Relaxed structures from a DFT study of Be at the Σ5 (310)[001] symmetric tilt grain boundary in fcc Cu

They can include metastable forms and reference structures, such as a clean host or a free molecule. Learned potentials proposed many of the starting structures, and made any amorphous part.

A slab (Cu159), relaxed in r2SCAN with the first 24 atoms held:
159
Lattice="7.1513 5.6536 0 -7.1513 5.6536 0 0 0 35.08" pbc="T T F"
Cu -0.896 1.427 16.55
Cu -4.472 7.08 16.55
Cu -0.896 7.08 16.55
Cu 2.679 7.08 16.55
Cu -2.684 3.153 16.962
Cu 0.891 3.153 16.962
Cu -2.684 8.807 16.962
Cu 0.891 8.807 16.962
Cu 0.891 0.918 18.105
Cu -4.472 4.74 18.09
Cu -0.896 4.74 18.09
Cu 2.679 4.74 18.09
Cu -2.684 6.572 18.105
Cu 0.891 6.572 18.105
Cu 4.467 6.572 18.105
Cu -0.896 10.393 18.09
Cu -2.684 3.146 19.253
Cu 0.891 3.147 19.253
Cu -2.684 8.8 19.253
Cu 0.891 8.8 19.253
Cu -0.896 1.417 19.671
Cu -4.472 7.07 19.671
Cu -0.896 7.07 19.671
Cu 2.679 7.07 19.671
Cu -4.466 4.875 6.496
Cu -0.89 4.874 6.497
Cu 2.685 4.875 6.495
Cu -0.89 10.528 6.496
Cu 0.898 0.875 6.999
Cu -2.678 6.528 7
Cu 0.898 6.528 7
Cu 4.473 6.528 6.999
Cu -0.89 2.561 7.476
Cu 2.686 2.562 7.476
Cu -0.89 8.215 7.476
Cu 2.685 8.215 7.476
Cu -2.678 4.227 8.012
Cu 0.898 4.228 8.012
Cu 4.473 4.228 8.011
Cu 0.898 9.881 8.011
Cu -4.467 5.982 8.635
Cu -0.891 5.982 8.635
Cu 2.685 5.982 8.634
Cu 6.261 5.982 8.634
Cu 0.897 2.029 9.192
Cu -2.679 7.682 9.192
Cu 0.896 7.682 9.192
Cu 4.472 7.682 9.192
Cu -4.468 3.711 9.749
Cu -0.892 3.71 9.75
Cu 2.684 3.711 9.75
Cu -0.892 9.364 9.749
Cu -6.256 5.393 10.311
Cu -2.68 5.393 10.311
Cu 0.896 5.394 10.311
Cu 4.471 5.394 10.311
Cu -0.892 1.437 10.883
Cu -4.468 7.091 10.883
Cu -0.892 7.091 10.884
Cu 2.683 7.091 10.883
Cu -2.681 3.133 11.453
Cu 0.895 3.134 11.453
Cu -2.68 8.787 11.453
Cu 0.895 8.787 11.453
Cu -4.468 4.828 12.017
Cu -0.893 4.828 12.017
Cu 2.683 4.828 12.017
Cu -0.893 10.482 12.017
Cu 0.895 0.863 12.578
Cu -2.681 6.517 12.578
Cu 0.895 6.516 12.578
Cu 4.47 6.517 12.578
Cu -0.894 2.562 13.143
Cu 2.682 2.563 13.144
Cu -0.894 8.216 13.145
Cu 2.682 8.216 13.144
Cu -2.683 4.261 13.717
Cu 0.893 4.262 13.718
Cu 4.469 4.261 13.718
Cu 0.893 9.915 13.718
Cu -4.472 5.955 14.285
Cu -0.896 5.955 14.284
Cu 2.68 5.955 14.285
Cu 6.255 5.955 14.284
Cu 0.892 1.978 14.824
Cu -2.684 7.631 14.824
Cu 0.892 7.631 14.824
Cu 4.467 7.631 14.825
Cu -4.472 3.718 15.403
Cu -0.896 3.717 15.403
Cu 2.679 3.718 15.403
Cu -0.896 9.371 15.404
Cu -6.259 5.379 16.006
Cu -2.683 5.379 16.005
Cu 0.892 5.379 16.005
Cu 4.468 5.379 16.005
Cu -6.26 5.373 20.2
Cu -2.685 5.373 20.199
Cu 0.894 5.373 20.199
Cu 4.467 5.373 20.199
Cu -4.472 3.713 20.802
Cu -0.896 3.714 20.801
Cu 2.681 3.713 20.803
Cu -0.896 9.364 20.807
Cu 0.893 1.971 21.395
Cu -2.682 7.624 21.393
Cu 0.894 7.624 21.393
Cu 4.469 7.624 21.394
Cu -4.47 5.946 21.933
Cu -0.892 5.945 21.929
Cu 2.684 5.946 21.935
Cu 6.259 5.945 21.933
Cu -2.683 4.259 22.487
Cu 0.897 4.259 22.487
Cu 4.472 4.257 22.492
Cu 0.894 9.91 22.491
Cu -0.893 2.566 23.064
Cu 2.685 2.562 23.068
Cu -0.893 8.211 23.072
Cu 2.682 8.216 23.069
Cu 0.894 0.86 23.639
Cu -2.679 6.516 23.637
Cu 0.893 6.516 23.637
Cu 4.471 6.514 23.639
Cu -4.47 4.825 24.2
Cu -0.893 4.828 24.193
Cu 2.685 4.825 24.2
Cu -0.893 10.471 24.202
Cu -2.683 3.134 24.76
Cu 0.897 3.134 24.76
Cu -2.674 8.782 24.768
Cu 0.888 8.783 24.768
Cu -0.892 1.444 25.32
Cu -4.469 7.098 25.331
Cu -0.892 7.107 25.348
Cu 2.684 7.098 25.331
Cu -6.263 5.408 25.892
Cu -2.681 5.422 25.892
Cu 0.898 5.422 25.892
Cu 4.48 5.408 25.892
Cu -4.467 3.715 26.441
Cu -0.89 3.703 26.433
Cu 2.685 3.715 26.441
Cu -0.891 9.332 26.51
Cu 0.893 1.956 27.056
Cu -2.646 7.636 27.076
Cu 0.867 7.636 27.075
Cu 4.479 7.61 27.055
Cu -0.89 5.932 27.559
Cu 6.261 5.941 27.59
Cu -4.444 5.962 27.601
Cu 2.663 5.962 27.601
Cu -2.669 4.258 28.073
Cu 0.89 4.258 28.074
Cu 4.454 4.279 28.058
Cu 0.917 9.932 28.058
Cu -0.89 2.597 28.576
Cu 2.67 2.608 28.564
Cu 2.701 8.261 28.564

A slab (BeCu160), relaxed in r2SCAN with the first 24 atoms held:
161
Lattice="7.1513 5.6536 0 -7.1513 5.6536 0 0 0 35.08" pbc="T T F"
Cu -0.896 1.426 16.55
Cu -4.472 7.081 16.55
Cu -0.896 7.08 16.55
Cu 2.679 7.08 16.55
Cu -2.684 3.153 16.962
Cu 0.891 3.153 16.962
Cu -2.684 8.807 16.962
Cu 0.891 8.807 16.962
Cu 0.891 0.918 18.105
Cu -4.472 4.739 18.09
Cu -0.896 4.739 18.09
Cu 2.679 4.74 18.09
Cu -2.684 6.572 18.105
Cu 0.891 6.572 18.105
Cu 4.467 6.572 18.105
Cu -0.896 10.393 18.09
Cu -2.684 3.146 19.253
Cu 0.891 3.147 19.253
Cu -2.684 8.8 19.253
Cu 0.891 8.8 19.253
Cu -0.896 1.416 19.671
Cu -4.472 7.071 19.671
Cu -0.896 7.07 19.671
Cu 2.679 7.07 19.671
Cu 0.897 8.663 6.019
Cu -4.512 4.786 6.477
Cu -0.8 5.019 6.499
Cu 2.593 5.022 6.502
Cu -0.845 10.44 6.478
Cu 0.898 0.87 6.985
Cu -2.743 6.506 6.981
Cu 4.538 6.507 6.982
Be 0.896 6.539 7.174
Cu -0.862 2.598 7.465
Cu 2.658 2.599 7.464
Cu -0.929 8.134 7.458
Cu 2.723 8.134 7.458
Cu -2.659 4.233 7.982
Cu 4.454 4.232 7.982
Cu 0.896 4.279 8.034
Cu 0.898 9.894 8.085
Cu -4.471 5.981 8.623
Cu 6.264 5.981 8.624
Cu -0.897 5.989 8.658
Cu 2.69 5.99 8.66
Cu 0.896 2.03 9.182
Cu -2.7 7.682 9.18
Cu 0.896 7.662 9.214
Cu 4.493 7.683 9.182
Cu -4.451 3.698 9.742
Cu -0.908 9.352 9.741
Cu -0.895 3.71 9.752
Cu 2.686 3.709 9.752
Cu -6.255 5.387 10.31
Cu -2.689 5.391 10.31
Cu 0.895 5.398 10.319
Cu 4.481 5.39 10.309
Cu -0.886 1.433 10.885
Cu -4.472 7.087 10.884
Cu -0.907 7.096 10.892
Cu 2.7 7.096 10.892
Cu 0.896 3.133 11.449
Cu -2.674 3.133 11.455
Cu -2.686 8.786 11.453
Cu 0.896 8.788 11.459
Cu -4.468 4.824 12.016
Cu -0.894 4.831 12.016
Cu 2.684 4.831 12.015
Cu -0.892 10.476 12.016
Cu 0.895 0.86 12.576
Cu -2.687 6.515 12.581
Cu 0.894 6.522 12.574
Cu 4.476 6.515 12.582
Cu -0.891 2.565 13.145
Cu 2.679 2.565 13.146
Cu -0.897 8.217 13.146
Cu 2.685 8.217 13.146
Cu -2.683 4.262 13.719
Cu 0.892 4.265 13.717
Cu 4.468 4.262 13.718
Cu 0.893 9.916 13.722
Cu -4.473 5.954 14.285
Cu -0.896 5.956 14.284
Cu 2.679 5.955 14.283
Cu 6.258 5.953 14.284
Cu 0.892 1.978 14.822
Cu -2.686 7.631 14.825
Cu 0.892 7.632 14.821
Cu 4.47 7.631 14.825
Cu -4.471 3.717 15.404
Cu -0.896 3.72 15.404
Cu 2.679 3.719 15.404
Cu -0.896 9.371 15.402
Cu -6.259 5.379 16.009
Cu -2.683 5.38 16.006
Cu 0.893 5.38 16.005
Cu 4.467 5.379 16.006
Cu -6.26 5.372 20.199
Cu -2.684 5.373 20.2
Cu 0.891 5.372 20.2
Cu 4.466 5.372 20.2
Cu -4.472 3.712 20.801
Cu -0.896 3.713 20.801
Cu 2.679 3.712 20.802
Cu -0.896 9.366 20.802
Cu 0.893 1.969 21.392
Cu -2.683 7.623 21.392
Cu 0.893 7.623 21.393
Cu 4.468 7.623 21.392
Cu -4.47 5.944 21.931
Cu -0.894 5.944 21.931
Cu 2.681 5.944 21.932
Cu 6.258 5.944 21.931
Cu -2.681 4.255 22.488
Cu 0.894 4.255 22.489
Cu 4.469 4.255 22.488
Cu 0.894 9.909 22.487
Cu -0.893 2.559 23.067
Cu 2.682 2.559 23.067
Cu -0.893 8.213 23.067
Cu 2.683 8.213 23.066
Cu 0.894 0.859 23.636
Cu -2.682 6.513 23.637
Cu 0.894 6.512 23.637
Cu 4.47 6.512 23.636
Cu -4.47 4.822 24.195
Cu -0.894 4.821 24.195
Cu 2.682 4.821 24.196
Cu -0.894 10.475 24.195
Cu -2.682 3.127 24.762
Cu 0.894 3.126 24.763
Cu -2.682 8.78 24.762
Cu 0.894 8.78 24.762
Cu -0.893 1.44 25.333
Cu -4.469 7.094 25.333
Cu -0.893 7.094 25.332
Cu 2.683 7.094 25.332
Cu -6.257 5.411 25.892
Cu -2.681 5.411 25.892
Cu 0.895 5.411 25.892
Cu 4.47 5.411 25.892
Cu -4.467 3.712 26.442
Cu -0.892 3.712 26.442
Cu 2.684 3.711 26.442
Cu -0.892 9.365 26.442
Cu 0.897 1.957 27.067
Cu -2.679 7.61 27.067
Cu 0.897 7.611 27.066
Cu 4.473 7.611 27.066
Cu -4.468 5.944 27.607
Cu -0.891 5.944 27.606
Cu 2.684 5.944 27.606
Cu 6.26 5.944 27.606
Cu -2.679 4.256 28.079
Cu 0.897 4.255 28.079
Cu 4.473 4.255 28.078
Cu 0.897 9.909 28.079
Cu -0.891 2.603 28.581
Cu 2.684 2.603 28.581
Cu -0.89 8.256 28.58
Cu 2.684 8.257 28.58
